Calculated properties

When the point defect Al_{Zn} in InGaZnO4 (P2/m) (Ga and Zn arranged in rows, Cs-symmetric defect in the +1 charge state) is calculated with RPBE at r²SCAN's lattice, the interatomic distance d_Al–O from the defect Al, averaged over 4 adjacent O atoms is 1.817 Å.